Relaxed structures from a DFT study of In on P's site at the P core of the 90° Shockley partial in InP (F-43m)

They can include metastable forms and reference structures, such as a clean host or a free molecule. Learned potentials proposed many of the starting structures, and made any amorphous part.

The defect in the dipole's cell (In289P287), relaxed in r2SCAN:
576
Lattice="20.4103 -20.5032 0.021 22.9027 20.5032 -0.0398 0 0 16.707" pbc="T T T"
P 11.419 -10.686 0.023
P 21.126 -7.262 0.002
In 30.65 -6.481 0.013
In 8.954 -6.373 0.017
In 23.533 -6.4 -0.002
P 30.63 -3.904 0.002
P 8.856 -3.817 0.016
P 23.676 -3.839 -0.006
In 3.977 -2.981 0.008
In 18.916 -2.983 -0.005
In 1.136 0.427 0.007
In 8.195 0.407 0.034
P 36.889 2.94 -0.009
P 22.069 2.992 -0.011
In 17.375 3.913 -0.006
In 24.488 3.863 -0.011
P 31.893 6.331 0.029
P 24.601 6.418 -0.007
P 17.441 6.459 0.001
In 34.315 7.229 -0.003
In 19.834 7.289 -0.007
In 27.025 7.257 0.002
P 12.648 9.81 -0.018
P 19.845 9.84 -0.003
P 27.057 9.819 -0.006
In 15.038 10.653 0.025
In 22.242 10.697 -0.012
In 29.478 10.674 0.007
P 29.445 13.237 -0.015
P 22.191 13.253 -0.018
In 17.403 14.038 -0.015
In 24.597 14.105 -0.022
In 33.038 -3.34 0.116
P 3.557 -0.442 0.07
In 31.894 3.744 0.09
P 15.003 13.214 0.067
In 14.539 0.603 0.196
In 34.05 -0.534 1.194
In 12.054 0.602 1.466
P 12.75 -3.723 1.928
P 36.452 -0.528 1.921
In 12.67 -6.303 2.03
In 25.367 0.443 1.989
P 11.427 3.047 2.014
In 6.764 3.902 2.031
In 13.788 3.951 2.045
In 9.074 7.296 2.028
P 17.63 -17.507 2.096
In 20.041 -16.651 2.099
P 19.916 -14.096 2.095
P 27.093 -14.052 2.065
In 15.031 -13.277 2.101
In 22.321 -13.244 2.092
P 15.034 -10.696 2.094
P 22.28 -10.687 2.088
P 29.46 -10.659 2.073
In 31.869 -9.863 2.083
In 10.218 -9.776 2.114
In 17.458 -9.827 2.095
In 24.677 -9.827 2.089
P 17.508 -7.26 2.099
P 24.701 -7.272 2.087
P 31.858 -7.309 2.085
P 10.232 -7.188 2.102
In 19.931 -6.405 2.091
In 27.096 -6.429 2.09
P 27.18 -3.874 2.083
P 5.232 -3.821 2.107
P 20.081 -3.843 2.095
In 36.633 -3.053 2.105
In 22.503 -2.967 2.077
In 29.555 -3.013 2.129
In 7.654 -2.917 2.142
In 15.272 -2.927 2.058
P 29.921 -0.487 2.086
P 15.899 -0.439 2.114
P 22.926 -0.428 2.056
In 4.804 0.433 2.134
In 18.268 0.432 2.104
In 40.883 0.449 2.051
P 4.402 2.979 2.073
P 18.505 2.99 2.08
P 25.709 2.986 2.064
In 35.548 3.676 2.097
In 28.171 3.807 2.076
In 20.898 3.858 2.082
P 35.515 6.287 2.072
P 21.006 6.415 2.082
P 28.249 6.377 2.081
P 13.842 6.488 2.077
In 30.688 7.215 2.121
In 16.244 7.282 2.088
In 23.407 7.28 2.082
P 16.245 9.832 2.104
P 23.441 9.839 2.079
P 30.711 9.801 2.092
In 18.641 10.672 2.086
In 25.852 10.695 2.079
P 18.592 13.224 2.084
P 25.818 13.256 2.07
In 20.981 14.095 2.072
In 28.236 14.122 2.076
P 20.848 16.649 2.059
In 23.239 17.513 2.051
P 22.876 20.059 2.052
In 34.224 -6.412 2.171
P 33.05 2.763 2.194
P 34.173 -3.787 2.322
P 7.254 -0.376 2.254
In 32.204 0.269 2.947
P 12.32 -0.42 3.851
In 11.643 -2.886 4.087
P 39.713 -0.424 4.14
In 28.721 0.434 4.116
In 37.286 0.469 4.114
P 14.923 2.979 4.117
P 7.882 3.109 4.142
In 10.27 3.948 4.112
In 39.317 3.858 4.145
P 10.262 6.492 4.118
P 24.45 16.647 4.144
P 21.237 -17.518 4.187
In 23.637 -16.66 4.185
P 16.291 -14.091 4.186
P 23.513 -14.105 4.18
In 25.906 -13.25 4.171
In 18.708 -13.24 4.182
P 11.421 -10.694 4.193
P 18.676 -10.682 4.179
P 25.855 -10.697 4.173
In 28.251 -9.868 4.166
In 13.832 -9.774 4.172
In 21.087 -9.831 4.177
P 21.124 -7.273 4.176
P 28.245 -7.325 4.173
P 13.856 -7.189 4.151
In 30.652 -6.573 4.183
In 16.303 -6.366 4.182
In 23.525 -6.407 4.173
In 9.034 -6.245 4.192
P 30.621 -4.046 4.172
P 23.649 -3.852 4.171
P 37.73 -3.901 4.217
P 16.42 -3.802 4.189
P 9.07 -3.638 4.199
In 3.951 -2.992 4.185
In 18.883 -2.962 4.176
In 26.047 -2.994 4.171
P 3.562 -0.448 4.176
P 19.345 -0.43 4.232
P 26.355 -0.447 4.158
In 1.162 0.435 4.158
In 14.713 0.404 4.19
In 21.771 0.44 4.174
P 29.36 2.932 4.195
P 22.084 2.989 4.164
P 36.887 2.991 4.18
In 17.309 3.841 4.159
In 24.503 3.854 4.154
P 31.892 6.31 4.225
P 17.407 6.403 4.172
P 24.618 6.417 4.162
In 34.317 7.22 4.158
In 12.657 7.305 4.162
In 19.805 7.255 4.168
In 27.039 7.274 4.161
P 12.642 9.85 4.166
P 19.831 9.812 4.169
P 27.084 9.843 4.161
In 15.039 10.669 4.18
In 22.228 10.679 4.166
In 29.508 10.72 4.169
P 15.012 13.227 4.213
P 22.181 13.236 4.159
P 29.515 13.303 4.156
In 17.411 14.054 4.182
In 24.585 14.092 4.156
In 19.673 17.531 4.152
In 31.885 3.717 4.286
In 8.373 0.591 4.381
In 32.882 -3.04 4.478
P 32.099 -0.633 5.359
In 10.855 0.594 5.652
P 30.006 -0.644 6.067
P 36.125 -0.482 6.151
In 40.92 0.448 6.207
P 11.437 3.045 6.174
In 20.887 3.843 6.247
In 13.825 3.868 6.219
In 28.13 3.856 6.25
P 13.837 6.427 6.231
In 9.069 7.281 6.22
In 23.405 7.266 6.248
In 25.85 10.678 6.248
P 25.81 13.238 6.241
In 20.985 14.092 6.248
In 28.226 14.098 6.238
P 20.86 16.648 6.238
In 23.249 17.519 6.238
P 22.925 20.072 6.226
P 17.624 -17.511 6.28
In 20.038 -16.654 6.277
P 19.911 -14.098 6.274
P 27.087 -14.063 6.274
In 22.318 -13.25 6.27
In 15.078 -13.218 6.273
P 15.052 -10.654 6.259
P 22.274 -10.692 6.268
P 29.451 -10.674 6.257
In 31.852 -9.867 6.282
In 10.22 -9.777 6.279
In 17.477 -9.813 6.266
In 24.671 -9.835 6.259
P 17.519 -7.254 6.258
P 24.689 -7.283 6.263
P 31.844 -7.325 6.288
P 10.232 -7.189 6.277
In 27.089 -6.465 6.266
In 34.23 -6.5 6.34
In 19.939 -6.403 6.263
In 12.669 -6.304 6.263
P 5.213 -3.852 6.263
P 27.143 -3.917 6.268
P 20.08 -3.848 6.257
P 12.738 -3.72 6.268
In 29.529 -3.154 6.264
In 22.498 -2.977 6.263
In 36.522 -3.023 6.273
In 7.622 -2.925 6.264
In 15.239 -2.91 6.3
P 7.008 -0.436 6.313
P 22.903 -0.438 6.272
In 4.642 0.424 6.3
In 18.107 0.439 6.306
In 25.293 0.469 6.271
P 4.39 2.982 6.26
P 18.48 2.985 6.252
P 25.685 3.005 6.257
In 6.762 3.889 6.258
In 35.666 3.857 6.292
P 21 6.404 6.254
P 28.234 6.413 6.261
P 35.563 6.413 6.26
In 30.673 7.243 6.288
In 16.226 7.272 6.254
P 16.233 9.829 6.265
P 23.437 9.826 6.251
P 30.707 9.82 6.261
In 18.638 10.653 6.258
P 18.601 13.203 6.26
P 34.195 -3.955 6.426
P 15.65 -0.372 6.416
P 33.24 2.956 6.423
In 33.852 0.496 6.867
P 10.586 -0.436 8.024
In 29.022 0.445 8.248
In 37.369 0.396 8.189
In 25.899 -13.201 8.347
P 25.872 -10.651 8.349
In 28.275 -9.821 8.344
P 13.888 -7.232 8.329
P 37.701 -3.921 8.347
P 16.469 -3.841 8.347
In 26.063 -2.963 8.349
In 11.273 -2.906 8.259
P 39.764 -0.45 8.293
P 19.338 -0.447 8.349
P 26.561 -0.431 8.287
In 21.735 0.449 8.341
P 7.939 2.981 8.322
P 22.066 2.994 8.344
P 29.376 2.977 8.323
P 15.002 3.115 8.332
In 10.297 3.896 8.274
In 17.374 3.915 8.342
In 24.484 3.868 8.343
In 39.306 3.853 8.336
P 10.258 6.444 8.299
P 24.599 6.422 8.346
P 17.438 6.461 8.342
In 12.658 7.253 8.32
In 19.834 7.286 8.344
P 12.649 9.797 8.329
P 19.844 9.837 8.349
P 27.057 9.824 8.345
In 22.243 10.691 8.34
P 22.194 13.247 8.337
P 29.447 13.236 8.335
In 17.397 14.035 8.339
In 24.6 14.099 8.333
P 24.476 16.654 8.322
In 19.653 17.499 8.324
P 21.235 -17.52 8.367
In 23.629 -16.656 8.366
P 16.283 -14.091 8.366
P 23.517 -14.097 8.359
In 18.703 -13.238 8.364
P 11.416 -10.672 8.378
P 18.671 -10.677 8.359
In 13.84 -9.802 8.354
In 21.085 -9.824 8.356
P 21.124 -7.264 8.356
P 28.299 -7.266 8.352
In 8.956 -6.372 8.368
In 16.325 -6.395 8.351
In 23.53 -6.402 8.354
In 30.699 -6.434 8.37
P 30.784 -3.87 8.357
P 8.858 -3.817 8.367
P 23.663 -3.841 8.353
In 3.984 -2.984 8.364
In 18.909 -2.982 8.353
P 3.575 -0.444 8.432
In 1.163 0.432 8.381
In 8.199 0.405 8.385
P 36.892 2.932 8.359
P 31.882 6.356 8.386
In 34.308 7.249 8.35
In 27.022 7.265 8.352
In 15.041 10.639 8.365
In 29.48 10.672 8.353
P 15.006 13.189 8.407
In 14.541 0.602 8.548
In 31.86 3.779 8.452
In 33.19 -3.072 8.592
P 33.952 -0.615 9.266
In 12.055 0.599 9.818
P 36.016 -0.626 10.123
P 12.749 -3.72 10.284
P 19.916 -14.093 10.449
P 27.086 -14.06 10.42
In 22.322 -13.241 10.445
P 15.033 -10.69 10.448
P 22.282 -10.684 10.441
P 29.447 -10.681 10.427
In 31.858 -9.906 10.433
In 17.458 -9.826 10.449
In 24.68 -9.823 10.44
P 31.843 -7.368 10.436
P 24.711 -7.267 10.437
In 19.93 -6.404 10.446
In 27.109 -6.423 10.432
In 12.67 -6.299 10.385
P 27.209 -3.865 10.424
In 22.493 -2.966 10.435
In 29.603 -3.038 10.427
In 15.27 -2.925 10.414
P 30.016 -0.498 10.364
P 22.908 -0.425 10.423
In 40.873 0.447 10.399
In 25.339 0.453 10.369
P 4.403 2.975 10.428
P 11.427 3.043 10.366
P 18.501 2.995 10.433
P 25.698 2.996 10.422
In 35.55 3.712 10.438
In 28.155 3.831 10.433
In 6.764 3.896 10.385
In 13.787 3.947 10.398
In 20.895 3.86 10.438
P 35.508 6.311 10.425
P 21.004 6.416 10.436
P 28.24 6.395 10.438
P 13.842 6.482 10.43
In 9.068 7.279 10.381
In 16.246 7.271 10.437
In 23.406 7.28 10.437
P 16.246 9.818 10.449
P 23.441 9.838 10.433
P 30.708 9.815 10.447
In 18.639 10.668 10.438
In 25.853 10.693 10.434
P 18.59 13.22 10.437
P 25.822 13.253 10.425
In 20.98 14.086 10.424
In 28.24 14.118 10.429
P 20.851 16.641 10.41
In 23.241 17.51 10.404
P 22.866 20.056 10.403
P 17.638 -17.508 10.451
In 20.047 -16.647 10.453
In 15.029 -13.27 10.454
In 10.216 -9.768 10.471
P 17.506 -7.259 10.453
P 10.232 -7.182 10.457
In 34.222 -6.543 10.544
P 5.239 -3.825 10.462
P 20.075 -3.843 10.452
In 36.524 -3.138 10.453
In 7.659 -2.919 10.496
P 15.896 -0.438 10.471
In 4.821 0.432 10.491
In 18.263 0.437 10.464
In 30.676 7.234 10.481
P 7.267 -0.379 10.608
P 33.027 2.889 10.588
P 34.17 -4.007 10.707
In 32.326 0.429 10.957
P 12.318 -0.419 12.207
In 11.643 -2.885 12.443
P 39.603 -0.437 12.417
In 28.815 0.427 12.404
In 37.121 0.419 12.364
P 21.24 -17.52 12.538
In 23.639 -16.66 12.539
P 16.278 -14.107 12.535
P 23.51 -14.107 12.533
In 25.903 -13.254 12.525
In 18.698 -13.248 12.535
P 11.42 -10.689 12.549
P 18.673 -10.689 12.532
P 25.849 -10.702 12.526
In 28.244 -9.879 12.518
In 13.832 -9.773 12.528
In 21.085 -9.832 12.529
P 21.128 -7.273 12.527
P 28.235 -7.337 12.521
P 13.856 -7.188 12.506
In 30.647 -6.608 12.525
In 16.303 -6.365 12.538
In 23.53 -6.404 12.521
In 9.034 -6.243 12.55
P 30.621 -4.087 12.493
P 16.419 -3.801 12.545
P 23.663 -3.847 12.516
In 3.955 -2.995 12.537
In 18.881 -2.96 12.534
In 26.062 -2.982 12.503
P 3.57 -0.451 12.524
P 26.428 -0.439 12.489
In 1.172 0.435 12.497
In 14.71 0.406 12.547
In 21.767 0.442 12.542
P 29.351 2.944 12.537
P 14.922 2.98 12.473
P 22.08 2.992 12.521
P 36.859 2.961 12.504
P 7.881 3.105 12.496
In 17.308 3.842 12.515
In 39.296 3.837 12.488
In 10.27 3.939 12.466
In 24.498 3.86 12.514
P 17.405 6.403 12.529
P 24.615 6.421 12.52
P 10.259 6.482 12.471
In 34.311 7.226 12.522
In 12.655 7.29 12.519
In 19.803 7.255 12.523
In 27.036 7.279 12.525
P 12.642 9.831 12.522
P 19.829 9.812 12.524
P 27.083 9.847 12.519
In 15.053 10.611 12.548
In 22.228 10.677 12.521
In 29.507 10.725 12.528
P 22.183 13.233 12.512
P 29.515 13.306 12.513
In 17.404 14.05 12.533
In 24.587 14.089 12.509
P 24.454 16.643 12.493
In 19.654 17.527 12.485
P 37.713 -3.901 12.554
P 9.071 -3.638 12.556
P 19.341 -0.428 12.593
P 31.879 6.342 12.59
P 15.035 13.151 12.581
In 8.375 0.589 12.74
In 31.851 3.761 12.687
In 32.901 -3.121 12.751
P 32.234 -0.649 13.39
In 10.855 0.592 14.012
P 30.182 -0.637 14.297
In 29.54 -3.119 14.536
P 36.158 -0.485 14.51
In 40.89 0.443 14.482
P 11.437 3.044 14.531
P 22.906 20.072 14.539
P 17.614 -17.515 14.617
In 20.03 -16.659 14.623
P 19.906 -14.102 14.625
P 27.085 -14.066 14.627
In 22.314 -13.251 14.622
In 15.065 -13.237 14.624
P 15.048 -10.667 14.611
P 22.272 -10.693 14.621
P 29.447 -10.679 14.61
In 31.85 -9.877 14.634
In 10.22 -9.778 14.638
In 17.473 -9.819 14.618
In 24.669 -9.832 14.61
P 17.521 -7.259 14.61
P 24.69 -7.278 14.613
P 31.835 -7.331 14.644
P 10.232 -7.19 14.634
In 27.089 -6.451 14.605
In 19.942 -6.404 14.614
In 12.669 -6.304 14.618
P 5.211 -3.851 14.619
P 27.156 -3.897 14.603
P 20.091 -3.848 14.608
P 12.738 -3.719 14.624
In 22.511 -2.975 14.61
In 36.542 -3.01 14.628
In 7.62 -2.925 14.62
P 22.94 -0.438 14.619
In 25.346 0.458 14.607
P 4.389 2.98 14.614
P 18.479 2.986 14.609
P 25.686 3.001 14.61
In 20.885 3.846 14.604
In 28.128 3.848 14.602
In 35.622 3.806 14.632
In 6.762 3.886 14.612
In 13.824 3.867 14.577
P 13.837 6.426 14.591
P 20.999 6.407 14.61
P 28.236 6.408 14.617
P 35.552 6.376 14.607
In 9.068 7.275 14.572
In 16.229 7.261 14.621
In 23.404 7.268 14.606
P 16.24 9.813 14.645
P 23.436 9.828 14.607
P 30.705 9.828 14.623
In 18.638 10.654 14.613
In 25.849 10.679 14.607
P 18.601 13.206 14.611
P 25.809 13.238 14.597
In 20.985 14.095 14.597
In 28.224 14.099 14.595
P 20.854 16.651 14.573
In 23.244 17.521 14.578
In 34.238 -6.554 14.677
P 34.213 -3.993 14.725
In 15.239 -2.91 14.656
P 7.005 -0.436 14.669
In 4.639 0.423 14.652
In 18.104 0.44 14.665
In 30.671 7.253 14.658
P 15.647 -0.372 14.772
P 33.212 2.869 14.755
In 33.785 0.335 15.154
P 10.582 -0.436 16.383
In 37.464 0.43 16.515
In 11.271 -2.906 16.615
P 26.635 -0.436 16.617
P 39.842 -0.441 16.608
In 29.129 0.435 16.567
In 10.297 3.9 16.63
P 21.225 -17.523 16.714
In 23.621 -16.661 16.718
P 16.286 -14.09 16.716
P 23.512 -14.102 16.711
In 18.705 -13.237 16.716
In 25.894 -13.209 16.7
P 18.672 -10.677 16.712
P 25.86 -10.66 16.702
In 13.841 -9.808 16.707
In 21.085 -9.823 16.71
In 28.263 -9.839 16.696
P 28.257 -7.285 16.704
P 13.89 -7.237 16.682
In 16.327 -6.397 16.703
P 37.715 -3.919 16.694
P 16.474 -3.843 16.698
In 26.08 -2.958 16.694
P 19.35 -0.448 16.696
In 21.751 0.444 16.682
P 7.94 2.984 16.677
P 29.399 2.971 16.664
P 15.003 3.116 16.688
In 39.301 3.856 16.681
P 10.258 6.45 16.654
In 12.657 7.262 16.678
P 24.467 16.66 16.67
In 19.668 17.508 16.665
